Simulation summary

Q: What does r²SCAN give for YIrSi$_{2}$ in Immm?
A: The density of states at the Fermi level with spin-orbit coupling is 0.34 per eV per atom and the SOC-corrected cohesive energy is 5.95 eV atom⁻¹.